hybrid DFT (HSE06) predicts that B1 ScN has a computed band gap of 0.91 eV. When it is measured, the band gap is 0.9 eV.

rigid-ion Morse (force field) predicts that TiSi2O6 (space group C2) has a V/N of 14.4 Å³ per atom.

DFT (PBE) gives CdSb (space group Pbca) a longest Sb–X distance (X = first-shell neighbor) of 3.172 Å.

CHGNet 0.3.0 (machine-learned potential) gives SnSi7 (space group Amm2) (+2% biaxial strain in the (001) plane) (remark: without LO-TO splitting) a top zone-centre optical mode of 357 cm-1.

DFT (PBEsol) gives fluorite-type BaF2 a density of 4.967 g/cm³, an average nearest-neighbour interatomic distance of 2.670 Å, a unit-cell edge length a of 6.166 Å and a mean Ba-site bond distance (CN = 8) of 2.670 Å. In the lab, BaF2 (Fm-3m) shows a density of 4.884 g/cm³ (cubic, single crystal, 293 K) and a = 6.197 Å (X-ray powder diffraction standard).

DFT (LDA) gives Sn2V4C3Ge3 (space group P3m1) a formation energy per atom of 0.62 eV per atom.

DFT (PBEsol) gives CaGaN (space group P4/nmm) (-0.8% biaxial strain in the (001) plane) a lattice strain perpendicular to the (001) planes of 0.304 %.

DFT (r2SCAN) gives BaPbTi2O6 (space group P4/mmm) (on the lattice of SrPbTi2O6) a computed band gap of 1.81 eV.

DFT (PBEsol) gives MnP-type PtSi (+2% biaxial strain in the (001) plane, other dimensions held) a D(E) averaged from about 0.2 eV below to about 0.2 eV above EF of 0.237 states/eV per atom, a strain-induced change in total energy of 14.97 meV per atom and an average in-plane stress (tensile positive) of 7.631 GPa.

optB88-vdW gives L12 YAl3 (space group Pm-3m) a D(E) averaged from about 0.2 eV below to about 0.2 eV above EF of 0.332 states/eV per atom, a ⟨vF⟩ of 7.465 10⁵ m/s, a GH of 55.35 GPa, an E_Hill of 132.0 GPa, a C11 of 146.3 GPa and a C12 of 34.15 GPa.

DFT (r2SCAN) predicts that B3P2As (space group Cmc2_1) has a unit-cell edge length a of 3.246 Å, a unit-cell parameter b of 16.88 Å, a unit cell dimension c of 5.386 Å, a density of 3.810 g/cm³ and an average nearest-neighbour interatomic distance of 1.972 Å.

GLLB-SC gives Sn3GeO4 (space group Cm) (at 2 GPa) an average electron effective mass of 0.31 m_e.

vdW-DF gives GeSc2SeTe3 (space group R3m) a formation energy per atom of -1.06 eV per atom.

Tersoff (force field) gives GeSi3 (space group P3m1) (+1.5% biaxial strain in the (0001) plane) a V/N of 21.1 Å³ per atom.

DFT (PBEsol) predicts that AuBiSn2 (space group P-3m1) has a D(E) averaged from about 0.2 eV below to about 0.2 eV above EF of 0.465 states/eV per atom and a ⟨vF⟩ of 9.435 10⁵ m/s.

revPBE predicts that MnPtCo2 (space group P4mm) (remark: doubtful: it includes the strain energy of another functional's geometry) has a formation energy per atom of -0.04 eV per atom.

HSEsol predicts that BiSb3Se4Te2 (space group Pm) (+1.5% biaxial strain in the (001) plane) has a computed band gap of 0.49 eV.

SCAN predicts that Cd3HgZn2S6 (space group Cm) (+1.2% uniaxial strain along [100]) has a computed Eg^dir of 1.228 eV.

DFT (PBE) predicts that Ba2SiN2Cl2 (space group C2/m) has a minimum optical phonon frequency ω_min at the Γ point (imaginary modes negative) of 69.48 cm-1, an orientationally averaged electronic relative permittivity εr,∞ of 3.503 and a directionally averaged long-wavelength refractive index of 1.872.

hybrid DFT (HSE06) gives Zn5S3Se2 (space group R3m) (at 3 GPa) a computed band gap of 2.90 eV.

DFT (r2SCAN) gives TaNb2W3 (space group P2/m) a D(E) averaged from about 0.4 eV below to about 0.4 eV above EF of 0.684 states/eV per atom and a total energy with respect to the Amm2-ordered phase of -7.964 meV per atom.

DFT (r2SCAN) predicts that CdZnS2 (space group P3m1) (-4.5% biaxial strain in the (0001) plane, other dimensions held) has a minimum optical phonon frequency ω_min at the Γ point (imaginary modes negative) of 16.90 cm-1, an orientationally averaged electronic relative permittivity εr,∞ of 5.569 and a directionally averaged long-wavelength refractive index of 2.360.

HSE06@PBE gives Pb2LaTaO6 (space group C2/m) a computed Eg^dir of 3.095 eV.

DFT (PBEsol) gives RuIrSi4 (space group P4/mmm) a formation energy per atom of -0.42 eV per atom.

DFT (PBEsol) gives CoAg (space group R-3m) (spins alternating (0001) planes) a D(E) averaged from about 0.4 eV below to about 0.4 eV above EF of 1.205 states/eV per atom, a max. atomic spin moment ms of 1.762 μB and a total energy with respect to the ferromagnetically initialised solution of 30.13 meV per Co atom.

hybrid DFT (HSE06) predicts that CdSc2S4 (space group P1) (remark: doubtful: it includes the strain energy of another functional's geometry) has a total energy with respect to the I-4-ordered phase of 16.67 meV per atom.

PET-OMAD-S (machine-learned potential) predicts that Hf2ZrTiO8 (space group P-4m2) (+1.6% biaxial strain in the (001) plane) has a V/N of 13.4 Å³ per atom.

DFT (r2SCAN) gives Sn2Pb3Si3 (space group Pm) a density of 6.366 g/cm³, an average nearest-neighbour interatomic distance of 2.599 Å, a unit-cell edge length a of 7.377 Å, a unit-cell parameter b of 4.238 Å, a unit cell dimension c of 7.871 Å and a β angle of the conventional unit cell of 90.11 °.

PET-MAD-S 1.6 (machine-learned potential) predicts that NbRu2 (space group Fd-3m) has a V/N of 15.4 Å³ per atom.

hybrid DFT (HSE06) gives a two-dimensional crystal of BiInSe2Te a CBM depth below vacuum of 5.92 eV.

DFT (PBEsol) predicts that Si2CGe (space group P3m1) has a unit-cell edge length a of 3.491 Å, a unit cell dimension c of 5.947 Å, a density of 3.726 g/cm³, an average nearest-neighbour interatomic distance of 2.046 Å, a shortest Ge nearest-neighbour distance of 2.108 Å and a longest Ge–X distance (X = first-shell neighbor) of 2.108 Å.

EAM (force field) predicts that W3Re (space group Immm) (+3% uniaxial strain along [001]) has a minimum optical phonon frequency ω_min at the Γ point (imaginary modes negative) of 105.6 cm-1.